Calculated properties

compound, space group, system, theory, remark, ionization potential [eV], observed
Cd5S3SeTe, R3m, "(11-20) surface, 4.2 Å film", PBE+D3(BJ), -, 5.78, -
ordered Cd0.5Zn0.5Te, "P3m1, No. 156", "(11-20) surface plane, 8.8 Å thick layer", LDA, -, 5.60, -
Sb2AsClBr2, "Pmn2_1, No. 31", "isolated sheet, 2-layer-thick film", PBE+D3(BJ), "doubtful: the cells may differ in a second way, such as a distortion that only some of them made, so their differences needn't come from the stated change", 5.40, -
baddeleyite-type TiO2, P21/c, "(100) surface, 4.7 Å film", r2SCAN, -, 7.97, "TiO2 (anatase, I41/amd): ionisation energy = 7.3 eV (valence band maximum relative to vacuum)"
ordered GaTe0.5Se0.5, "P3m1, No. 156", "isolated sheet, thickness 1 layer", r2SCAN, doubtful, 5.33, -
WSSe, "Imm2, No. 44", "isolated sheet, thickness 1 layer", revTPSS, -, 5.40, -
BiSbSeTe2, "P2_1/m, No. 11", "isolated sheet, thickness 1 layer", HSEsol, -, 5.54, -
tetradymite-type Sb2SeTe2, -, "isolated sheet, thickness 1 layer", PBE+D3(BJ), -, 4.88, -
ordered W0.5Mo0.5Se2, "Pmmn, No. 59", "isolated sheet, 3-layer-thick film", r²SCAN+rVV10, -, 5.14, -
ordered In0.5Ga0.5Se, "R3m, No. 160", "isolated sheet, 3-layer-thick film", HSE06@PBE, doubtful, 5.51, -
2H-GaCuO2, "P6_3/mmc, No. 194", "(10-10) surface plane, 10.2 Å thick layer", B3LYP+D4, -, 5.86, -
BiSbSe2Te, -, isolated sheet, LDA, -, 5.69, -